Formula	Functional	Remark	Result
gas-phase reaction GaH2(NEt2) → GaH2(NHEt) + C2H4	transition-state theory on ωB97M(2)//ωB97M-V	not checked against measurements	log10 k_uni (s⁻¹) in the high-pressure limit at 200 °C -19.7; log10 k_uni (s⁻¹) in the high-pressure limit at 300 °C -13.9; log10 k_uni (s⁻¹) in the high-pressure limit at 400 °C -9.7
the gas-phase ion-pair formation e⁻ + NiHI → NiH⁺ + I⁻ + e⁻	PBE0-D3(BJ)//ωB97X-D3(BJ)	not checked against measurements	thermochemical threshold at 0 K 7.87 eV